Simulation summary

H_i point defect near the interface of a-Al2O3 on a-InGaZn4O7 (1.7 Å into the amorphous InGaZn4O7 from interface 2, bonded to 1 O at charge +1, bonded to 2 Zn at charge -1) was studied in TASK (remark: one site in one model; shallow levels aren't counted; its depth differs with its charge), where its equilibrium charge state over the entire bandgap of amorphous InGaZn4O7 equals 1 e.
an O vacancy with added 2 F near the interface of amorphous HfO2 on amorphous InGaZn4O7 (6.7 Å into the amorphous InGaZn4O7 from interface 1) was studied in DFT-HSE06 (remark: one site in one model; shallow levels aren't counted; a nearby site is lower; a lower state of another sort isn't counted), where its equilibrium charge state over the entire bandgap of amorphous InGaZn4O7 equals 0.00 e.